DFT results

Crystal, Space group, Method, Calculated minimum direct band gap [eV], lab value
SnTe, Cmc21, hybrid DFT (HSE06), 1.04, "SnTe (rock-salt, Fm-3m): band gap = 0.3 eV (0 K, direct)"